Computed values

* Sn2S3Se [P-3m1, No. 164], lattice parameters set to Mo2S3Se values: PBE N(E) within ~0.4 eV of EF 0.404 states/eV per atom
* hexagonal tungsten mononitride [P-6m2, No. 187], uniaxial strain ε = +3.6% along [1-100]: PBEsol N(E) within ~0.2 eV of EF 0.509 states/eV per atom, Fermi velocity averaged over the Fermi surface 6.988 10⁵ m/s, uniaxial stress (+ tensile, − compressive) 18.22 GPa
* SrAg4SbBi [R3m, No. 160]: SCAN (remark: doubtful: it includes the strain energy of another functional's geometry) E_form -0.29 eV per atom
* ScMn5Sn2C2 [I4/mmm, No. 139], +1.5% (110) biaxial strain: PW91 net magnetic moment μ 1.56 μB/atom
* HfSn3O8 [P-42m], at 6 GPa: revPBE electron effective mass m* 0.23 m_e
* BiSb3Se6 [R3m, No. 160]: PET-OMat-S+D3(BJ) (machine-learned potential) (remark: without LO-TO splitting) ω_max(Γ) 210 cm^-1
* AuN2 [Fmmm, No. 69], lattice parameters set to AuO2 values: rev-vdW-DF2 N(E) within ~0.2 eV of EF 0.750 states/eV per atom, Fermi velocity averaged over the Fermi surface 3.199 10⁵ m/s
* LaLu5Al2O12 [Cm, No. 8]: PBE electron effective mass m* 0.39 m_e